Calculated properties

oxygen vacancy near the a-SiO2/a-InGaZnO4 interface (model 2), 0.5 Å from interface 2 on the amorphous InGaZnO4 side by TASK (remark: one site in one model; the glass itself may hold the carrier; the defect moves or rebonds away from this site; a lower structure may be missing; the same calculation in HSE06 missed its lab check) -> ε(+2/0) − E_VBM, a-InGaZnO4 1.98 eV
O-site N near the a-Al2O3/a-InGaZnO4 interface, 2.5 Å from interface 1 on the amorphous InGaZnO4 side by HSE (remark: one site in one model; the glass itself may hold the carrier; includes a wider rearrangement of the stack; this method missed its lab check) -> ε(+5/-1) − E_VBM, a-InGaZnO4 2.17 eV